DFT results

Task: estimate the r²SCAN result for Cl on the N site (site 2 of 2) in Al<sub>8</sub>C<sub>3</sub>N<sub>4</sub> (R-3m, no. 166) (1 in 12) (remark: doubtful).
Answer: energy of substitution 5.49 eV